Calculated properties

Compound, Symmetry, System, Method, Remark, Result
CuSrF4, I4/mcm, "neutral V(Sr) defect, 24-site supercell", DFT (r2SCAN), -, mean radial displacement of the defect's first coordination shell (positive outward) 0.275 Å; largest host-atom relaxation distance 0.452 Å
Al4IrCaSi2, P4/mmm, "neutral Ir(Al) defect, 32 atoms per supercell, pure elements as reference", r2SCAN+SOC, doubtful: it includes the strain energy of another functional's geometry, energy of formation 0.15 eV
FeSc3C3, Cmcm, "neutral V(Fe) defect, 28-site supercell", PBEsol+DMFT, -, maximum PM-phase persistent d-shell moment 0.642 Bohr magnetons; largest instantaneous d-shell magnetic moment 1.779 Bohr magnetons
GaCo5B2, Immm, -, DFT-PBEsol, -, formation energy per atom -0.24 eV/atom